Ag3F8Os in P2 was studied in r²SCAN+rVV10, where its cell volume per atom equals 14.7 Å3/atom.